Simulation summary

When Ga2BP3 in Imm2 is calculated with DFT (LDA) (remark: doubtful: it includes the strain energy of another functional's geometry), the formation energy is -0.3 eV/atom.

In the lab, Te (P3121) shows a linear thermal expansion coefficient of -1.6 10⁻⁶/K (trigonal, single crystal, along c, 293 to 373 K). When Te in P3121 is calculated with DFT-r2SCAN (remark: doubtful: two programs disagree under PBEsol), the thermal expansion coefficient along the c axis at 300 K is -7.848 10⁻⁶/K.

In the lab, KAlO2 (cubic, Fd-3m) shows a refractive index of 1.603 (single crystal, at 589 nm). When KAlO2 in P63/mmc is calculated with DFT-r2SCAN, the lowest optical phonon at the zone centre (negative if imaginary) is 96.20 cm⁻¹, the mean electronic relative permittivity is 3.050, the long-wavelength refractive index (mean over directions) is 1.747 and the birefringence (extraordinary less ordinary index) is 0.018.

When LuO in P63/mmc (on the lattice of ScO) is calculated with DFT-r2SCAN, the resistivity from phonons at 300 K (in the basal plane) is 35.36 μΩ cm, the resistivity from phonons at 300 K (along c) is 8.973 μΩ cm, the electron-phonon coupling constant λ is 0.390 and the electrons' mean free path at 300 K is 7.510 nm.

When CoGaGe in F-43m is calculated with SevenNet-l3i5 (machine-learned potential) (remark: without LO-TO splitting), the highest zone-center phonon frequency is 227 cm-1.

We ran DFT (LDA) on SiSH2 in Cm and found that its volume is 16 Å³/atom.

When NaCdPO4 in I-4 (biaxially strained by +3% in the (100) plane) is calculated with DFT-HSE06, the calculated band gap is 4.8 eV.

When Hf2V2CN3 in P4/mmm is calculated with DFT-PBEsol (remark: without LO-TO splitting), the highest zone-center phonon frequency is 711 cm-1.

When GaAlPSb in Pmm2 (biaxially strained by +1% in the (010) plane) is calculated with DFT-PBEsol, the lowest optical phonon at the zone centre (negative if imaginary) is 72.66 cm⁻¹, the mean lattice thermal conductivity at 300 K is 23.84 W/(m K) and the mean lattice thermal conductivity at 300 K with a single isotope of each element is 24.42 W/(m K).

When Ti3Au in P4/mmm (biaxially strained by -1% in the (001) plane) is calculated with BEEF-vdW, the density of states within about 0.2 eV of the Fermi level is 1.061 states/eV per atom, the mean Fermi velocity is 1.976 10⁵ m/s, the energy relative to the unstrained cell is 1.026 meV/atom and the mean in-plane stress, positive in tension is -0.736 GPa.

We ran DFT-PBEsol on Li2MgI4 in Cmmm and found that its transverse speed of sound in a polycrystal is 1.651 km/s and its elastic Debye temperature is 176.3 K.

We ran DFT-r2SCAN on Cs2SrF4 in I4/mmm (biaxially strained by -0.5% in the (001) plane) and found that its lattice constant a is 4.711 Å, its lattice constant c is 14.98 Å, its density is 4.289 g/cm³, its mean distance to the nearest neighbour is 2.515 Å, its shortest distance from Cs to its first shell of neighbours is 2.865 Å and its longest distance from Cs to its first shell of neighbours is 2.865 Å.